[r²SCAN+rVV10] Pu₃SeBr₇ in P3m1: density of states effective mass for electrons = 12 m_e, 300 K effective density of conduction-band states NC = 1.1e+21 cm⁻³, E(next same-spin CB) − E(lowest CB) = 0.00 eV, ΔE from CBM to opposite-spin CBM = 1.67 eV, DOS effective mass m*_DOS (holes) = 21 m_e, effective density of states at the valence band edge at 300 K = 2.4e+21 cm⁻³
[r²SCAN+rVV10] BaPtBi in P6̄m2: density of states at the Fermi level = 0.76 per eV per atom
[r2SCAN meta-GGA] MnPd₆Zn₃ in P2₁/m: plasma energy ħω_p = 4.25 eV, vF,rms = 6.14 ×10⁵ m/s, product of electrical resistivity ρ and carrier mean free path λ = 17.8 ×10⁻¹⁶ Ω m², lowest free-carrier plasma energy = 3.35 eV, maximum Drude plasma frequency = 5.02 eV, electrical resistivity times electron mean free path (ρ·λ) for transport along the best axis = 13.1 ×10⁻¹⁶ Ω m²
[r2SCAN meta-GGA] TlNi₂S₃ in P3̄m1: density of states effective mass for electrons = 1.8 m_e, 300 K effective density of conduction-band states NC = 6e+19 cm⁻³, spacing of the two lowest CBs = 0.22 eV, valence-band hole effective mass = 0.49 m_e, DOS effective mass m*_DOS (holes) = 1.7 m_e, effective density of states at the valence band edge at 300 K = 5.8e+19 cm⁻³